Calculated properties

crystal  case  theory  remark  ⁹¹Zr Fermi contact term A_iso [MHz]
monoclinic ZrO2  C_O-C_O associate, charge -1, spin 1/2, on the O site with 4 Zr at a mean 2.21 Å and the O site with 3 Zr at a mean 2.09 Å, about C1 symmetry, nucleus: Zr with 6 O at 2.08 to 2.29 Å and 1 C at 2.38 Å, 3.72 Å from the atom with the most spin  DD-PBE0 on HSE06 geometries  hardly checked against measurements for such a metal; this charge is never the stable one; much of the isotropic part may be the PAW potential's error; the isotropic part is numerically unsure by about 3 MHz; the orbital term is left out, and may be large; the isotropic part lacks core polarization  0.91